{"formula": "single-layer WS2/Ni(111)", "xc": "r2SCAN+rVV10 with HSE06 band edges", "remark": "this method failed a lab check: a barrier's change between two contacts, against spectra", "electron barrier [eV]": 0.819, "hole barrier [eV]": 1.247}